DFT results

compound	space group	system	method	remark	surface energy [J/m2]
Tl2ZrBr6	No. 12	(110) surface plane, 11.9 Å thick	TM	doubtful: it includes the strain energy of another functional's geometry	0.07
Ag4CuZn5	No. 123	(110) surface plane, 4.2 Å thick	HSE06	doubtful: it includes the strain energy of another functional's geometry	0.90
Ir3Se2Te4	No. 12	(110) surface plane, 11.6 Å thick	PET-OMat-S (machine-learned potential)	-	0.96
TiIr5	No. 65	(010) surface plane, 11.6 Å thick	optPBE-vdW	doubtful: it includes the strain energy of another functional's geometry	2.64
RbKCl2	No. 225	(110) surface plane, 5.4 Å thick	HSE06	-	0.17
inverse trirutile WV2O6	-	(001) surface plane, 12.9 Å thick	PET-OMat-S (machine-learned potential)	-	1.33
ScPd2Ga	No. 194	(10-10) surface plane, 7.4 Å thick	PBEsol	-	1.85
Co2Pt	No. 12	(100) surface plane, 3.9 Å thick	HSE06	doubtful: it includes the strain energy of another functional's geometry	1.66
CaZnSn	No. 216	(110) surface plane, 9.3 Å thick	r2SCAN	-	0.84
TiW3	No. 225	(110) surface plane, 6.7 Å thick	PET-OMAD-S (machine-learned potential)	-	3.08
ScTiNi2	No. 123	(110) surface plane, 4.3 Å thick	HSE06	doubtful: it includes the strain energy of another functional's geometry	1.45
PdAu3In3Sn3	No. 156	(11-20) surface plane, 8.9 Å thick	HISS	doubtful: it includes the strain energy of another functional's geometry	0.77
V5W4Cr	P4/mmm	(110) surface, 4.3 Å film	HSE12s	doubtful: it includes the strain energy of another functional's geometry	3.39
YCoSi	No. 129	(100) surface plane, 3.9 Å thick	BEEF-vdW	doubtful: it includes the strain energy of another functional's geometry	1.72
BaRhIn2	No. 63	(001) surface plane, 12.0 Å thick	PBEsol	-	0.92
Ca2HfO4	No. 55	(100) surface plane, 14.2 Å thick	HSE06	-	1.49
Ag5SnSe6	No. 12	(010) surface plane, 17.3 Å thick	PET-OMat-S (machine-learned potential)	-	0.38
AgSbSe3	No. 12	(100) surface plane, 20.4 Å thick	LDA	doubtful: it includes the strain energy of another functional's geometry	0.33
YWN3	Ama2	(100) surface, 3.7 Å film	LDA	doubtful: it includes the strain energy of another functional's geometry	1.44
PbSnSe2	No. 166	(11-20) surface plane, 6.4 Å thick	PBEsol	-	0.54
Pt8Sn	No. 139	(100) surface plane, 8.4 Å thick	SevenNet-l3i5 (machine-learned potential)	-	1.58
CaScSe2	No. 166	(10-10) surface plane, 4.5 Å thick	SOGGA	doubtful: it includes the strain energy of another functional's geometry	0.89
TbSeO3Cl	No. 62	(010) surface plane, 3.5 Å thick	r2SCAN	-	0.48
D019 MoCo3	-	(0001) surface plane, 4.0 Å thick	PBEsol	-	2.89
MgAg3	No. 194	(0001) surface plane, 9.5 Å thick	PBEsol	doubtful: the k-mesh, or the interpolation on it, may be too coarse	0.98
Ta3Al2	No. 127	(101) surface plane, 10.8 Å thick	PBEsol	-	2.75
Sc2ZrZn	No. 123	(110) surface plane, 9.0 Å thick	HSE06	doubtful: it includes the strain energy of another functional's geometry	1.28
BaRuIrGe2	I-4m2	(100) surface, 8.5 Å film	vdW-DF2	doubtful: it includes the strain energy of another functional's geometry	1.09
YGa4	No. 74	(100) surface plane, 4.4 Å thick	PBEsol	-	1.01
CaPd2GeSi	No. 107	(100) surface plane, 6.3 Å thick	PBEsol	-	1.25
TaPt	No. 63	(110) surface plane, 10.8 Å thick	MACE-MPA-0 (machine-learned potential)	-	2.03
Ta7Nb	I4/mmm	(100) surface, 9.3 Å film	LDA	doubtful: it includes the strain energy of another functional's geometry	2.82